DFT results

tetragonal LaOBr(001)/cubic CoSi₂(110) junction by r²SCAN+rVV10 (remark: an idealized interface; this method failed its lab check) → reciprocal of the frozen-ion interface capacitance per unit area 5.8 m²/F, additional equivalent oxide thickness (EOT) with clamped ions 2.0 Å
P42/nmc ZrO2(001) on P63/mmc Co(10-10) by r²SCAN+rVV10 (remark: an idealized interface; this method failed its lab check) → reciprocal of the frozen-ion interface capacitance per unit area -0.3 m²/F, additional equivalent oxide thickness (EOT) with clamped ions -0.1 Å
trigonal La₂O₃(0001)/cubic TiN(100) junction by r²SCAN+rVV10 (remark: an idealized interface; this method failed its lab check) → reciprocal of the frozen-ion interface capacitance per unit area -0.2 m²/F, additional equivalent oxide thickness (EOT) with clamped ions -0.1 Å
cubic BaF₂(110)/orthorhombic perovskite SrRuO₃(100) junction by r²SCAN+rVV10 (remark: an idealized interface; this method failed its lab check) → reciprocal of the frozen-ion interface capacitance per unit area 7.0 m²/F, additional equivalent oxide thickness (EOT) with clamped ions 2.4 Å
zircon-type HfSiO₄(101)/fcc Rh(100) junction by r²SCAN+rVV10 (remark: an idealized interface; this method failed its lab check) → reciprocal of the frozen-ion interface capacitance per unit area -0.1 m²/F, additional equivalent oxide thickness (EOT) with clamped ions 0.0 Å
P63/mmc BN(0001) on monolayer SnS2 by r²SCAN+rVV10 (remark: an idealized interface; this method failed its lab check) → reciprocal of the frozen-ion interface capacitance per unit area 8.0 m²/F, additional equivalent oxide thickness (EOT) with clamped ions 2.8 Å
monoclinic Y₂SiO₅(20-1)/bcc Nb(110) junction by r²SCAN+rVV10 (remark: an idealized interface; this method failed its lab check) → reciprocal of the frozen-ion interface capacitance per unit area -1.2 m²/F, additional equivalent oxide thickness (EOT) with clamped ions -0.4 Å
trigonal Ca(OH)₂(0001)/rutile IrO₂(100) junction by r²SCAN+rVV10 (remark: an idealized interface; this method failed its lab check) → reciprocal of the frozen-ion interface capacitance per unit area -2.1 m²/F, additional equivalent oxide thickness (EOT) with clamped ions -0.7 Å